Calculated properties

SnTiHf$_2$S$_8$, sheet, +1% uniaxial strain in its plane, at right angles to a shortest lattice vector by GGA-PBE => ionization potential 6.35 eV
GeSc2SeTe3, sheet by SCAN (remark: doubtful) => ionization potential 5.92 eV
As$_2$Se$_3$, sheet, +2.4% uniaxial strain along a shortest lattice vector by GGA-PBEsol => ionization potential 5.25 eV
Cd2ZnCl6, sheet, +1.2% biaxial strain in its plane by r2SCAN+D3(BJ) => ionization potential 8.19 eV
InBr$_3$, sheet by WC => ionization potential 7.27 eV
VS$_2$, sheet by RPBE => ionization potential 5.80 eV
MoSeTe, sheet, +3% uniaxial strain along a shortest lattice vector by LAK (remark: doubtful) => ionization potential 4.81 eV
Mo$_2$SSe$_3$, sheet, +2.25% biaxial strain in its plane by GGA-PBEsol (remark: doubtful) => ionization potential 5.39 eV
MoO$_2$, sheet by GGA-PBEsol => ionization potential 6.63 eV
YTeI, sheet, on the lattice of BiTeI by HSE06 hybrid DFT (remark: doubtful) => ionization potential 6.76 eV
GeBi2Te4, sheet, +2% biaxial strain in its plane by GGA-PBE (remark: doubtful) => ionization potential 4.72 eV
Ge4SSeTe2, sheet, +3.2% biaxial strain in its plane by HSE06@PBE (remark: doubtful: the step to a band edge, which was taken from another method's bands, may not hold here) => ionization potential 4.92 eV
PbO, sheet, +2% uniaxial strain along a shortest lattice vector, other dimensions held by GGA-PBEsol => ionization potential 4.88 eV
SnSSe, sheet, +1.6% biaxial strain in its plane by GGA-PBEsol (remark: doubtful) => ionization potential 6.49 eV
ZnPbSe$_2$, sheet, +4.5% biaxial strain in its plane by GGA-PBE (remark: doubtful) => ionization potential 6.06 eV
BiSbSe2Te, sheet, +2% uniaxial strain along a shortest lattice vector by RPBE => ionization potential 5.27 eV
GeBiSbTe4, sheet, +0.5% biaxial strain in its plane by revPBE (remark: doubtful) => ionization potential 5.19 eV
Ge$_2$PBr, sheet by DFT-LDA => ionization potential 5.91 eV
GeSe, sheet by HSE06 hybrid DFT => ionization potential 4.41 eV
TlBr, sheet, +0.8% biaxial strain in its plane by GGA-PBE => ionization potential 5.50 eV
InCr2FeO4Cl4, sheet by r2SCAN+rVV10 (remark: not the ground state; doubtful) => ionization potential 6.51 eV
Ga2SeS, sheet, +1% biaxial strain in its plane by HSE06@PBE (remark: doubtful) => ionization potential 6.35 eV
GaInSe$_2$, sheet by PBEsol+SOC (remark: doubtful) => ionization potential 5.95 eV
Mo$_2$S$_2$SeTe, sheet by GGA-PBE (remark: doubtful) => ionization potential 4.77 eV
Pb$_2$SSe, sheet, +4% uniaxial strain along a shortest lattice vector by vdW-DF-cx (remark: doubtful) => ionization potential 4.40 eV
Sn$_2$NBr, sheet, -0.8% uniaxial strain in its plane, at right angles to a shortest lattice vector by WC => ionization potential 5.57 eV
W$_3$S$_5$Se, sheet, +2.25% uniaxial strain along a shortest lattice vector, other dimensions held by GGA-PBE (remark: doubtful) => ionization potential 5.39 eV
In2SeS, sheet by HSE06@PBE (remark: doubtful) => ionization potential 6.78 eV
BiSbTe3, sheet, +3% biaxial strain in its plane by DFT-LDA => ionization potential 5.45 eV
WSe$_2$, sheet by GGA-PBE => ionization potential 5.10 eV
Bi$_2$Te$_2$Se, sheet, -1% biaxial strain in its plane by HSE06@PBE => ionization potential 5.51 eV
Al2SeS, sheet by r2SCAN meta-GGA => ionization potential 6.20 eV